Simulation summary

La (Im-3m) by PBEsol => density of states within about 0.2 eV of the Fermi energy 2.779 states/eV per atom, average vF 3.201 10⁵ m/s
Al2GaSb3 (P3m1) by PBEsol (remark: without LO-TO splitting) => highest Γ-point phonon frequency 322 cm⁻¹
CaCH2Se3Cl (C2/m) by r2SCAN (remark: doubtful: it includes the strain energy of another functional's geometry) => formation enthalpy -0.54 eV atom⁻¹
cubic HgTe (F-43m), +2.4% [001] uniaxial strain by PBEsol => lowest ω_opt(Γ) (< 0 if imaginary) 107.2 cm⁻¹
InGaSTe (Pm), +0.8% biaxial strain in the (001) plane by HSE06@PBE => theoretical minimum direct band gap 1.536 eV
TiCdN2 (R-3m) by GLLB-SC => electron effective mass 1.21 m0
LaYAl2O6 (P4/mmm) by PBE => cell volume per atom 10.7 Å3/atom
ZrMoO5 (Pm), +2% biaxial strain in the (010) plane, other dimensions held by PBEsol => hole effective mass mh* harmonically averaged over directions 1.901 m0, strain energy per atom 9.574 meV per atom, average in-plane normal stress (+ tensile, − compressive) 5.662 GPa
Mg4PdO6 (R-3c) by r2SCAN => electron effective mass 0.62 m0
SnTiHfSiO8 (I-4m2), under 12 GPa by PBEsol => volumetric strain -4.941 %
Mo2SSe3 (P3m1), +1.2% [0001] uniaxial strain by GFN1-xTB (tight binding) (remark: doubtful: it relaxed to a cell whose proportions differ from the given one's by over 8%) => electron effective mass 0.89 m0
BiCuC2O6 (R-3) by PBE+U+D3 => hole effective mass mh* harmonically averaged over directions 2.868 m0